DFT results

Al vacancy near the interface of Si3N4 on the polar faces of Al0.25Ga0.75N, in Al0.25Ga0.75N, 3.9 Å from interface 2 (Al0.25Ga0.75N (000-1), N face, against Si3N4), 4 N neighbours by TASK (remark: one site in one model; shallow levels aren't counted; a nearby site is lower; a lower state of another sort isn't counted; the defect moves or rebonds away from this site) => stable defect charge at E_F − E_V = 0, with E_V that of Al0.25Ga0.75N 3 e, stable defect charge state at E_F = E_C of Al0.25Ga0.75N -3 e
N-on-O substitution close to the Al2O3/Al0.25Ga0.75N(0001) heterointerface, Al0.25Ga0.75N(000-1)/a-Al2O3, N face, interface 2, 2.9 Å into a-Al2O3, site coordinated by 3 Al by TASK (remark: one site in one model; shallow levels aren't counted; includes a wider rearrangement of the stack; a more oxidized form may be more stable; its depth differs with its charge) => stable defect charge at E_F − E_V = 0, with E_V that of Al0.25Ga0.75N 3 e, stable defect charge state at E_F = E_C of Al0.25Ga0.75N -1 e